compound  system  method  remark  Ru 3d5/2 relative binding energy (substrate line set to zero) [eV]
clean RuAl(110) surface  surface Ru atom (bonded to 6 Al and 4 Ru, and to W and Cl of the adsorbate; 0.2 Å above the adsorbate-free surface's top heavy atom; one of 2 alike) beside reacted WCl6 (split into Cl4W (on Al and Ru) and 2 × Cl (on Al and Ru)), at a coverage of 1.00/nm²  RPBE ΔSCF on r2SCAN+rVV10 geometries  its lab check passed, but had no case like this; other products may be lower  0.78